ZrN (space group Fm-3m), randomly placed Zr vacancies, 5.8 per 100 lattice sites, or 12% of the Zr sites / r2SCAN on PBEsol geometries / density of states at the Fermi level 0.23 states/(eV atom)